[HSE06 hybrid DFT] HfO2 (space group Pca21), C on O's site next to Si on Hf's site, charge -1, spin 1/2, on the O site with 4 Hf at a mean 2.18 Å, about C1 symmetry, nucleus: O with 1 Si at 1.69 Å and 2 Hf at 2.07 to 2.24 Å, 2.64 Å from the atom with the most spin (remark: this charge is never the stable one; the electron may be partly the host's own): isotropic ¹⁷O hyperfine coupling a = -12.6 MHz, axial ¹⁷O hyperfine coupling b (A∥ = a + 2b) = -4.85 MHz, quadrupole coupling eQVzz/h of ¹⁷O = 3.46 MHz, field-gradient asymmetry η = 0.73, net spin on the atom (in its Voronoi cell) = 0.030 electrons, net s spin on the atom (in its PAW sphere) = 0.002 electrons